DFT results

Calculations on the aqueous equilibrium [Co(OH)2(H2O)4]⁺ ⇌ [Co(OH)3(H2O)3] + H⁺ with LC-ωPBE-D3(BJ)/SMD//B3LYP-D4 with no outer waters and a literature proton hydration energy (remark: the same calculation in ωB97M-V/SMD missed its lab check; the method's mean absolute error on like measurements is 4.1 log units) yield a pK_a at 25 °C of 7.4.

With rev-vdW-DF2, we obtain for the reaction Rh(EtCp)(CO)* → Rh(CO)* + (EtCp)* on Rh(111) (remark: this method puts whole depositions too far uphill) a reaction energy at infinite separation of the adsorbed species of -0.03 eV.

Calculations on Ge-doped polar orthorhombic ZrO₂ (Pca2₁) with Ge on 6.25% of cation sites ((001)-oriented film at +2% epitaxial strain, biaxial, one Zr₃₀Ge₂O₆₄ special quasirandom structure, uniform switching through the Pbcm phase, oxygen ions passing through the cation planes) with DFT-LDA (remark: not checked against measurements) yield a polarization switching barrier of 157.5 meV per formula unit, an energy difference between the reversed and initial states at fixed dopant positions of 0.3 meV per formula unit and a P_s along c (ΔP/2) of 77.8 μC/cm2.

Calculations on the reaction MoF6 → MoF5* + F* at a full inhibitor layer of acetic acid (bound by AcOH + OH* → C2H3O2* + H2O; 3.4 per nm²) on amorphous SiO₂ with 4.1 OH per 100 Å² of surface (at a gas pressure of 10 Pa, in a 1.45 nm² simulation cell) with transition-state theory on HSE06-D3(BJ)//r²SCAN+rVV10 (remark: not checked against measurements; an unconfirmed saddle; one patch of a glass that a learned potential made; the slab has a lower form; with estimated vibrations) yield a log10 of the rate constant from the adsorbed state in s⁻¹ at 400 °C of 1.3.

With RPBE//rev-vdW-DF2, we obtain for Ir(MeCp)(chd) adsorbed on Ir(111) precovered with 5.6 CO per nm² (1.61 nm² cell, chd: 1,3-cyclohexadiene) (remark: the same calculation in rev-vdW-DF2 missed its lab check on clean surfaces; includes a transfer of charge that depends on the cell, and is probably overstated; it binds differently on the clean surface) a coverage-induced change in adsorption energy from the clean surface (positive if weaker) of 0.21 eV.

With binary-encounter-Bethe (BEB) theory on Hartree-Fock orbitals with an ωB97M-V threshold, we obtain for gaseous MoO(OEt) (name: ethoxooxomolybdenum) (remark: not checked against measurements; Hartree-Fock's electronic state may differ from DFT's) an electron-impact TICS at 50 eV of 11.3 Å², an electron-impact TICS at 70 eV of 12.2 Å², an electron-impact TICS at 100 eV of 12.2 Å², an electron-impact TICS at 200 eV of 10.1 Å², an electron-impact TICS at 500 eV of 6.17 Å² and an electron-impact TICS at 1000 eV of 3.80 Å².

Calculations on Rh_4 on monolayer h-BN (prior to any reaction with the substrate) with rev-vdW-DF2 (remark: the same calculation in r2SCAN+rVV10 missed its lab check) yield an energy of the heaped or upright form less the flat-lying form of -1.32 eV.

Calculations on the aqueous wet-etch step in which HF breaks the Si-Br bond of Si(SiH₃)₃-Br (a cluster model for silicon previously etched with a halogen) (1 further explicit water, etchant at 1 mol/L, associative path) with DLPNO-CCSD(T)/CBS//B3LYP-D4 plus ωB97M-V/SMD solvation (remark: this method missed its lab check; no saddle was found, so a constrained structure stands in for it) yield a ΔG of TS2 vs. separated reactants (Si–Br cleavage, 25 °C) of 95.6 kJ mol⁻¹.

With r²SCAN molecular dynamics, we obtain for one impact of a neutral 14 eV Ar atom on (0001) surface of graphite (θ_i = 45° from the normal, impact parameters b_1 = 2.00 Å and b_2 = 1.01 Å (both top-layer C), T_s = 0 K, depth = 0 at the topmost host atom, negative above) (remark: one trajectory, not a mean) an instantaneous slab kinetic energy (t = 45.6 fs) of 3.66 eV, an instantaneous slab kinetic energy (t = 57.7 fs) of 3.13 eV, an instantaneous slab kinetic energy (t = 69.6 fs) of 3.23 eV, an instantaneous slab kinetic energy (t = 81.5 fs) of 3.70 eV, an instantaneous slab kinetic energy (t = 93.2 fs) of 3.48 eV and an instantaneous slab kinetic energy (t = 105 fs) of 3.29 eV.

With PBEsol ΔSCF on HSE06 geometries, we obtain for an N atom (bonded to 3 Si at 1.74 to 1.76 Å; 5.9 Å from the defect's centre; 0.8 Å into the amorphous Si3N4 from the interface) at a Si vacancy with added 2 H (charge 0; 4.3 Å into the Si from the interface) in a stack of Si₃N₄ on (001) silicon (remark: atoms' shifts narrowly missed their lab check; one small model of the interface) a N 1s core-electron binding energy shift (ΔCEBE), zeroed at the interior average of the amorphous Si₃N₄ film without the defect of -0.22 eV, a N 1s ΔBE (initial-state part, ref. mean BE inside a-Si₃N₄ without the defect) of -0.01 eV and a final-state shift ΔE_FS(N 1s) vs. the mean line inside a-Si₃N₄ without the defect of -0.21 eV.

With DFT-LDA, we obtain for tetragonal (P42/nmc) Hf0.5Zr0.5O2 with Zn on 3.12% of the cation sites and compensating vacancies on 1.56% of the O sites (clamped to the polar phase's (111) plane at -2% biaxial strain, in its own lowest orientation, one quasi-random Zr16Hf15ZnO63 cell) (remark: the same calculation in r2SCAN+rVV10 missed its lab check; the tetragonal cell is distorted, and is tetragonal only on average) an orientationally averaged static dielectric constant, clamped cell of 33.6, a zero-frequency out-of-plane permittivity, strain-clamped, with the fourfold axis roughly 55° from the film normal of 39.6, a smallest eigenvalue of the static ε_r tensor at zero strain change of 19.3, an intermediate principal low-frequency dielectric constant at constant strain, ionic plus electronic of 34.8 and a largest principal static dielectric constant at fixed strain of 46.7.

Calculations on cation-deficient wurtzite Zn₀.₆₇Mg₀.₃₃O with 2.08% of cation sites vacant to compensate Sn on 2.08% of cation sites (cell and ions relaxed to zero stress, one Zn₃₀Mg₁₆SnO₄₈ SQS cell, single ferroelectric domain) with HSE06 hybrid DFT (remark: the same calculation in r2SCAN+rVV10 missed its lab check; uncertain, as one strain is very soft; linear only in small strains) yield a piezoelectric coefficient d31 of -8.0 pm/V and a piezoelectric coefficient d15 of -8.2 pm/V.